* PtVNb2 (space group P4_2/mmc), ferromagnetic (100) sheets with alternating magnetization: HSE06 theoretical energy gap 0.0 eV
* Zn3Be2Se3Te2 (space group R3m), at p = 1 GPa: PBEsol theoretical energy gap 0.9 eV
* HfAg3NaTe4 (space group P-43m), under uniaxial strain of +0.8% in the [001] direction: r2SCAN theoretical energy gap 2.0 eV
* Ni3PdTi2HfP4 (space group Pm), at p = 8 GPa: MS-B86bl theoretical energy gap 0.0 eV
* Al3HfC2N2 (space group C2/m), using the HfMo3C2N2 cell parameters: HISS theoretical energy gap 0.0 eV
* ordered Pb2CdTe2.5Se0.5 (space group C2/m), under biaxial strain of -3% in the (001) plane: r²SCAN+SOC (remark: doubtful: the gap is so narrow that the bands may be crossed or inverted) theoretical energy gap 0.0 eV
* IrGe (space group Pnma), shear strain of +1.8% between the [100] and [001] directions: vdW-DF2 theoretical energy gap 0.0 eV [measured: unstrained IrGe (B13, MnP type, Pnma): band gap = 0 eV (a metal, no gap)]
* silver(I) dicyanamide (AgC2N3) (space group Pnma), under biaxial strain of +1.5% in the (001) plane: Hartree-Fock theoretical energy gap 12.2 eV
* Sb4O2S2TeSe (space group P-1), P-1 chemical order, 67% hetero-pairs: GW (G0W0 from HSE06) theoretical energy gap 1.4 eV
* CdPt2Mo (space group P4/mmm), using the CrPt2Cd cell parameters: PBEsol theoretical energy gap 0.0 eV
* Al5CuPtAg (space group P4mm): HSE12 theoretical energy gap 0.0 eV
* ordered Cd0.4Hg0.6S0.4Se0.6 (space group Cm), under biaxial strain of -3.6% in the (100) plane: B1WC theoretical energy gap 0.5 eV
* ordered CuGaSe0.5Te1.5 (space group Amm2): PBEsol (remark: doubtful: it relaxed to a cell whose proportions differ from the given one's by over 8%) theoretical energy gap 0.0 eV
* ScKTe2 (space group R-3m): MS1 theoretical energy gap 1.3 eV
* La3MnAlS7 (space group P63), spins ferromagnetic: HSE12 theoretical energy gap 3.1 eV
* ReCu2Zn (space group P4/mmm): r2SCAN theoretical energy gap 0.0 eV
* Sn3NbS3Se5 (space group P3m1), at p = 1 GPa: rev-vdW-DF2 theoretical energy gap 0.0 eV
* CeAs5 (space group P2_1/m), at p = 3 GPa: HISS theoretical energy gap 0.0 eV
* MgCaSrPAs (space group Cmc2_1), ε_biax = +3.6% in the (100) plane, all other strains zero: PBEsol theoretical energy gap 1.2 eV
* Lu6O3N2 (space group C2/m), under biaxial strain of +1.5% in the (100) plane: HSE12 theoretical energy gap 0.0 eV
* ordered CuAl0.5Ga0.5S0.5Se1.5 (space group P1): r²SCAN0 theoretical energy gap 2.9 eV
* vanadium hemicarbide (V2C) (space group I4/mcm), using the V2B cell parameters: LDA theoretical energy gap 0.0 eV [measured: unstrained VC0.5 (alloy, orthorhombic, Pbcn): band gap = 0 eV (a metal, no gap)]
* HgMnSSe (space group Cm), on the lattice of HgZnSSe: HSE06 theoretical energy gap 1.0 eV
* TiZr4LiGe4 (space group P4/m): revTPSS theoretical energy gap 0.0 eV
* C38H40Cl6N6O2S2 (space group P-1), at p = 0.5 GPa: HSE06+D3(BJ) theoretical energy gap 1.0 eV
* AlIn2N3 (space group I4/mmm): HISS+SOC theoretical energy gap 2.7 eV
* Sn3S2Te4 (space group P3m1): mBEEF theoretical energy gap 0.0 eV
* Ti2Si (space group I4/mcm), on the lattice of Ti2Ge: PBEsol+DMFT theoretical energy gap 0.0 eV
* Cr4W4Ta (space group I4/mmm), at p = 9 GPa: HSE06 theoretical energy gap 0.0 eV
* Co3Fe5 (space group I4/mmm): PBEsol+DMFT theoretical energy gap 0.0 eV
* Au2SrS2 (space group P-3m1): HSE06 theoretical energy gap 0.0 eV
* SrFeN2 (space group Cmce), +2.25% biaxial strain in the (100) plane, other dimensions held: mBEEF theoretical energy gap 0.0 eV